HSE06 hybrid DFT predicts that a Na atom occupying an In lattice site (Na_In) in zincblende InP (charge state -2) (remark: its small supercell probably lowers the symmetry) has a distance from Na to P (the 4 nearest P) of 2.63 Å and a stretching force constant between Na and P (the 4 nearest P) of 3.4 eV/Å².